hydroxylated monoclinic ZrO2(-111) with 4.5 bridging OH nm⁻², reaction O-H* + HfCl4 → O-HfCl3* + HCl at a full inhibitor layer of trimethoxy(propyl)silane (bound by Si(nPr)(OMe)3 + H* → SiC5H13O2* + CH4O; 2.3 per nm²), slab cell with a surface area of 1.33 nm² | rev-vdW-DF2//r2SCAN+rVV10 (remark: not checked against measurements; other bonds change too) | saddle-point energy relative to the isolated reactants: 1.04 eV | E_a from the adsorbed state: 1.36 eV | increase in TS energy caused by the inhibitor, relative to the uninhibited surface, each at its best site: 2.99 eV | final-state energy with products adsorbed, relative to reactants at infinite separation: 1.01 eV | reaction energy between isolated reactants and isolated products: 0.28 eV
a-Al2O3 with a surface OH coverage of 7.2 per nm², reaction O-H* + SiH3Cl → O-SiH3* + HCl, slab cell with a surface area of 1.11 nm² | ωB97M-V//r2SCAN+rVV10 (remark: r2SCAN+rVV10 missed its lab check on barriers; a higher saddle may lie on the way; one patch of a glass that a learned potential made; other bonds change too; the saddle may be that of another motion; the slab has a lower form) | saddle-point energy relative to the isolated reactants: -0.46 eV
Mo (110), bare, reaction MoOCl4 → MoOCl3* + Cl* at a full inhibitor layer of butylphosphonic acid (bound by BuPO3H2 → PC4H10O3* + ½ H2; 5.9 per nm²), less one molecule per cell,, slab cell with a surface area of 1.54 nm² | r2SCAN+rVV10 (remark: not checked against measurements; the inhibitors move aside, over an unknown barrier; the reference layer relaxed to a lower form; the top may be a constrained point on the way into the layer) | saddle-point energy relative to the isolated reactants: -1.04 eV
amorphous SiO2 network, reaction Si-O + CH3OH → Si-OCH3 + H-O of one molecule with one Si-O bond, lowest obtained in a survey of bonds of the same type | r2SCAN+rVV10 (remark: barely checked against measurements; a learned potential made the glass; probably about 0.2 eV too low, to judge by coupled cluster on molecules) | transition state energy E_TS (referenced to the free gas and pristine glass): 0.18 eV